{"formula": "CdCl2-type CoCl2", "case": "-1.5% biaxial strain parallel to (0001)", "xc": "DFT (LDA)", "net magnetic moment μ [Bohr magnetons per atom]": 1.00}
{"formula": "Sr2ScMnO5F", "sg": "Pmmm", "case": "on the lattice of Sr2GaMnO5F", "xc": "DFT-PBEsol", "net magnetic moment μ [Bohr magnetons per atom]": 0.30}